DFT-PBEsol gives VSnO4 in I41md a polycrystalline transverse sound velocity of 3.960 km s⁻¹ and a Debye temperature from elastic constants of 594.1 K.
DFT-r2SCAN predicts that a neutral vacant Rh site in LaRhAl$_{4}$Si$_{2}$ in P4/mmm, no. 123 (supercell of 32 atoms) has a N(E) within ~0.4 eV of E$_{F}$ of 0.346 states/eV per atom.